a-InGaZnO₄ (cooling rate 270 K/ps), O atom (bonded to 2 In and 2 Zn at 1.96 to 2.20 Å), quenched, defect-free, sample ID 6 / DFT (r2SCAN) (remark: such values missed their lab check; a learned potential made the glass) / ¹⁷O quadrupole coupling constant (C_Q): 3.43 MHz / quadrupole asymmetry parameter η: 0.75